Computed values

SrLa2Se4(3 2 1) (space group I-42d, No. 122); DFT-r2SCAN; specific surface energy 0.64 J/m2
La2NiN3 (space group Immm), (114) surface; DFT-r2SCAN; specific surface energy 0.94 J/m2
HfZr3O8(0 0 1) (space group P1, No. 1); DFT-r2SCAN; specific surface energy 1.59 J/m2
Y2InSn3(1 1 3) (space group Amm2, No. 38); DFT-r2SCAN; specific surface energy 0.83 J/m2
Sb3Se2(0001) (space group R-3m, No. 166); r²SCAN+rVV10; specific surface energy 0.28 J/m2
gamma-germanium nitride(3 1 1) (space group Fd-3m, No. 227); DFT-r2SCAN (remark: may be polar); specific surface energy 2.21 J/m2
Mn2AlCr3Se8(01-12) (space group R-3m, No. 166); DFT-r2SCAN (remark: may be polar); specific surface energy 0.73 J/m2
Hg2SnSiAs4 (space group I-4), (102) surface; r²SCAN+rVV10; specific surface energy 0.65 J/m2
Sc2Cu17(02-21) (space group R-3m, No. 166); DFT-r2SCAN; specific surface energy 1.62 J/m2
Zr2NiAl3 (space group R-3m), (01-12) surface; DFT-r2SCAN; specific surface energy 2.02 J/m2
HoTl(2 1 1) (space group Pm-3m, No. 221); DFT-r2SCAN; specific surface energy 0.94 J/m2
TmCoSi2(1 1 0) (space group Cmcm, No. 63), ISPIN = 1; DFT-r2SCAN; specific surface energy 1.69 J/m2
Zn2GeSiAs4(1 0 2) (space group I-4, No. 82); DFT-r2SCAN; specific surface energy 0.78 J/m2
Sc3In (space group Pm-3m), (100) surface; DFT-r2SCAN; specific surface energy 1.25 J/m2
chalcopyrite MgSnP2(1 1 0); r²SCAN+rVV10; specific surface energy 0.91 J/m2
calcium titanate (CaTiO3) (space group R-3c, No. 167), (02-21) slab; DFT-r2SCAN; specific surface energy 1.25 J/m2
monoclinic dinitrogen tetroxide(2 1 -2); r²SCAN+rVV10; specific surface energy 0.16 J/m2
Sr5Ag2O8(1 1 4) (space group Immm, No. 71); DFT-r2SCAN; specific surface energy 0.83 J/m2
TaMo2Be2 (space group P4/mbm), (210) surface; DFT-r2SCAN; specific surface energy 3.24 J/m2
HfPd15Sn4(0 0 1) (space group P4/mmm, No. 123); r²SCAN+rVV10; specific surface energy 1.80 J/m2
D019 WIr3(20-21); DFT-r2SCAN; specific surface energy 3.19 J/m2
Ru2FeSn(3 3 1) (space group Fm-3m, No. 225); DFT-r2SCAN; specific surface energy 2.23 J/m2
GdRu2Al10(0 1 0) (space group Cmcm, No. 63); DFT-r2SCAN; specific surface energy 1.54 J/m2
CaAl2Si2-type BaCd2As2(10-11) (space group P-3m1, No. 164); DFT-r2SCAN; specific surface energy 0.40 J/m2
antimony pentachloride (SbCl5) (space group P63/mmc, No. 194), (10-13) slab; r²SCAN+rVV10; specific surface energy 0.10 J/m2
orthorhombic dicalcium silicide(0 1 1); r²SCAN+rVV10; specific surface energy 0.91 J/m2
SrZnSnSe4(1 0 0) (space group Fdd2, No. 43); r²SCAN+rVV10; specific surface energy 0.59 J/m2
Bi4In2Se9(01-11) (space group P-3c1, No. 165); r²SCAN+rVV10; specific surface energy 0.37 J/m2
Fe13Pt3(0 1 3) (space group Amm2, No. 38); DFT-r2SCAN; specific surface energy 2.28 J/m2
BaSrZr2O6(0 0 1) (space group Cmmm, No. 65); DFT-r2SCAN; specific surface energy 1.16 J/m2
hexagonal Sm(OH)3(21-30); r²SCAN+rVV10; specific surface energy 0.64 J/m2
Sc4Pd2In5(1 0 0) (space group P2/m, No. 10); DFT-r2SCAN; specific surface energy 1.09 J/m2